PET-OMAD-S (machine-learned potential) gives a neutral Zn monovacancy (V$_\text{Zn}$) (site 2 of 3) in Zn$_{3}$Cd$_{3}$S$_{2}$Se$_{4}$ in Pm (24-atom cell, μ$_{i}$ = μ$_{i}$(pure element)) a formation energy of 3.37 eV. DFT (PBEsol) gives neutral antisite Ti on the Nb sublattice (Ti$_\text{Nb}$) (next to 4 Cu, 8 Nb and 2 Ti) in CuNb$_{2}$Ti in P4mm (32-atom cell, μ$_{i}$ = μ$_{i}$(pure element)) a formation energy of -0.23 eV. DFT-LDA predicts that neutral antisite Al on the Pt sublattice (Al$_\text{Pt}$) in Al$_{6}$CuPt in P4/mmm (32-atom cell, μ$_{i}$ = μ$_{i}$(pure element)) (remark: doubtful: it includes the strain energy of another functional's geometry) has a formation energy of 2.03 eV. optB88-vdW gives neutral antisite Ta on the Mo sublattice (Ta$_\text{Mo}$) (site 2 of 2) in ordered TaMoS$_{1.5}$Se$_{2.5}$ in P3m1 (36-atom cell, μ$_{i}$ = μ$_{i}$(pure element)) (remark: doubtful: it includes the strain energy of another functional's geometry) a formation energy of -0.29 eV. WC predicts that a neutral Sr monovacancy (V$_\text{Sr}$) (site 2 of 2) in Al$_{2}$HfSr$_{3}$O$_{9}$ in P-3m1 (45-atom cell, μ$_{i}$ = μ$_{i}$(pure element)) (remark: doubtful: it includes the strain energy of another functional's geometry) has a formation energy of 9.63 eV. PET-OMAD-S (machine-learned potential) gives neutral H in an interstitial position (H$_\text{i}$) in CuPdHf$_{4}$ in P4/mmm (54-atom cell, μ$_{i}$ = μ$_{i}$(pure element)) a formation energy of -0.56 eV. DFT (PBEsol) gives neutral antisite Mo on the Na sublattice (Mo$_\text{Na}$) (site 2 of 2) in MoNaO$_{2}$ in P-1 (32-atom cell, μ$_{i}$ = μ$_{i}$(pure element)) a formation energy of 6.77 eV. r2SCAN meta-GGA gives a neutral Ti vacancy in TiRu3O8 in P2/m (48-atom cell, from the pure elements) a formation energy of 10.53 eV. PET-OMat-S (machine-learned potential) predicts that a neutral Pb monovacancy (V$_\text{Pb}$) (site 2 of 2) in ordered Pb$_{2}$CdSe$_{2.5}$Te$_{0.5}$ in P-3m1 (36-atom cell, μ$_{i}$ = μ$_{i}$(pure element)) has a formation energy of 1.52 eV. MACE-MPA-0 (machine-learned potential) predicts that a neutral As monovacancy (V$_\text{As}$) (site 2 of 7) in Al$_{2}$GaIn$_{4}$As$_{7}$ in Cm (42-atom cell, μ$_{i}$ = μ$_{i}$(pure element)) has a formation energy of 2.17 eV. PET-MAD-S 1.6 (machine-learned potential) predicts that a neutral native P interstitial (P$_\text{i}$) in ordered Ta$_{0.5}$Nb$_{0.5}$P in Pc (32-atom cell, μ$_{i}$ = μ$_{i}$(pure element)) has a formation energy of 3.59 eV. vdW-DF-cx predicts that neutral antisite Ge on the Te sublattice (Ge$_\text{Te}$) (site 8 of 8) in Ge$_{2}$Bi$_{3}$SbTe$_{8}$ in P1 (28-atom cell, μ$_{i}$ = μ$_{i}$(pure element)) (remark: doubtful: it includes the strain energy of another functional's geometry) has a formation energy of 1.88 eV. r2SCAN meta-GGA gives a neutral Ti monovacancy (V$_\text{Ti}$) in Mn$_{3}$NbTi$_{2}$ in P4/mmm (24-atom cell, μ$_{i}$ = μ$_{i}$(pure element)) (remark: doubtful) a formation energy of 3.47 eV. rVV10 predicts that a neutral As monovacancy (V$_\text{As}$) in TeAsI in P2$_{1}$/m (24-atom cell, μ$_{i}$ = μ$_{i}$(pure element)) has a formation energy of 1.58 eV. PET-OMat-S (machine-learned potential) predicts that a neutral Nb monovacancy (V$_\text{Nb}$) in MnNb$_{2}$Ta$_{2}$ in I4/mmm (25-atom cell, μ$_{i}$ = μ$_{i}$(pure element)) has a formation energy of 2.63 eV. r2SCAN+SOC gives a neutral Al vacancy (site 1 of 3) in La2Au3AgAl4 in P-4m2 (30-atom cell, from the pure elements) (remark: doubtful: it includes the strain energy of another functional's geometry) a formation energy of 2.15 eV. r2SCAN+D3(BJ) predicts that a neutral K monovacancy (V$_\text{K}$) (6-fold site) in ordered K$_{1.5}$Na$_{0.5}$PO$_{3}$F in P-3m1 (28-atom cell, μ$_{i}$ = μ$_{i}$(pure element)) has a formation energy of 5.86 eV. DFT (PBEsol) predicts that a neutral Mn monovacancy (V$_\text{Mn}$) in Ir$_{2}$MnHf$_{3}$ in P4/mmm (24-atom cell, μ$_{i}$ = μ$_{i}$(pure element)) has a formation energy of 1.26 eV. DFT (PBEsol) gives a neutral Cs monovacancy (V$_\text{Cs}$) in Sn$_{2}$BaCs$_{2}$Te$_{4}$ in C2/m (27-atom cell, μ$_{i}$ = μ$_{i}$(pure element)) a formation energy of 2.49 eV. DFT-LDA predicts that a neutral Ti vacancy in TiMoS2Se2 in P3m1 (24-atom cell, from the pure elements) (remark: doubtful: it includes the strain energy of another functional's geometry) has a formation energy of 4.63 eV. DFT (PBEsol) gives a neutral Ga-on-Hf antisite in MgHf2Ga9 in P4/mmm (24-atom cell, from the pure elements) a formation energy of 1.82 eV. DFT (PBEsol) predicts that neutral O in an interstitial position (O$_\text{i}$) in Zn$_{6}$S$_{2}$SeTe$_{3}$ in Cm (36-atom cell, μ$_{i}$ = μ$_{i}$(pure element)) has a formation energy of -0.48 eV. r2SCAN meta-GGA predicts that a neutral C interstitial in Zr3Ir2RhAl3 in P31m (27-atom cell, from the pure elements) has a formation energy of 0.90 eV. MACE-MPA-0 (machine-learned potential) gives neutral antisite Mo on the Se sublattice (Mo$_\text{Se}$) (site 7 of 8) in ordered TaW$_{0.5}$Mo$_{0.5}$Se$_{4}$ in P1 (24-atom cell, μ$_{i}$ = μ$_{i}$(pure element)) (remark: doubtful: it includes the strain energy of another functional's geometry) a formation energy of 4.09 eV. r2SCAN+rVV10 predicts that neutral antisite Fe on the Zn sublattice (Fe$_\text{Zn}$) in ZnFe$_{4}$Ti in F-43m (24-atom cell, μ$_{i}$ = μ$_{i}$(pure element)) (remark: doubtful) has a formation energy of -0.41 eV. r2SCAN+SOC predicts that a neutral Al-on-Ti antisite (3-fold site) in Ti2MoAlC2 in P63mc (48-atom cell, from the pure elements) (remark: doubtful: it includes the strain energy of another functional's geometry) has a formation energy of 1.91 eV. r2SCAN meta-GGA gives neutral antisite Au on the Sc sublattice (Au$_\text{Sc}$) (site 2 of 2) in AuScSi in P-6m2 (24-atom cell, μ$_{i}$ = μ$_{i}$(pure element)) a formation energy of 3.22 eV. r2SCAN meta-GGA gives a neutral Fe monovacancy (V$_\text{Fe}$) in FeSr$_{2}$O$_{3}$ in Immm (30-atom cell, μ$_{i}$ = μ$_{i}$(pure element)) (remark: doubtful) a formation energy of 0.15 eV. DFT (PBEsol) gives neutral F in an interstitial position (F$_\text{i}$) in AuAsO$_{3}$ in C2/m (30-atom cell, μ$_{i}$ = μ$_{i}$(pure element)) a formation energy of -0.35 eV. r2SCAN meta-GGA gives a neutral H interstitial in Cu2GeTe3 in Cc (36-atom cell, from the pure elements) a formation energy of 1.19 eV. SevenNet-l3i5 (machine-learned potential) predicts that a neutral native I interstitial (I$_\text{i}$) in PbScIO$_{6}$ in P312 (27-atom cell, μ$_{i}$ = μ$_{i}$(pure element)) has a formation energy of 3.24 eV. DFT-LDA predicts that neutral antisite As on the Ga sublattice (As$_\text{Ga}$) (next to 2 As and 2 Sb) in ordered Ga$_{0.5}$Al$_{0.5}$As$_{0.25}$Sb$_{0.75}$ in Pmm2 (32-atom cell, μ$_{i}$ = μ$_{i}$(pure element)) (remark: doubtful: it includes the strain energy of another functional's geometry) has a formation energy of 1.30 eV.